DFT results

gas-phase ion-pair dissociation e⁻ + ZrClBr2 → ZrClBr⁺ + Br⁻ + e⁻ | B2GP-PLYP-D3(BJ)//ωB97X-D3(BJ) (remark: not checked against measurements) | thermodynamic threshold (T = 0 K) 8.59 eV
gas-phase dissociative electron attachment e⁻ + B(OMe)3 → B(OMe)2⁻ + OCH3 | CCSD(T)//ωB97X-D3(BJ) (remark: not checked against measurements) | thermodynamic threshold (T = 0 K) 5.31 eV
gas-phase dissociative ionization e⁻ + CH2NMe2 → MeN=CH2 + CH3⁺ + 2 e⁻, parent molecule: dimethylaminomethyl radical | r2SCAN-D4//ωB97X-D3(BJ) (remark: not checked against measurements) | thermodynamic threshold (T = 0 K) 11.00 eV
gas-phase dissociative ionization e⁻ + SnMe(NMe2)2 → SnMe(NMe2) + NMe2⁺ + 2 e⁻ | B2GP-PLYP-D3(BJ)//ωB97X-D3(BJ) (remark: not checked against measurements; a ground state's spin is unsure; the ion is taken intact, though it has a lower isomer) | thermodynamic threshold (T = 0 K) 9.82 eV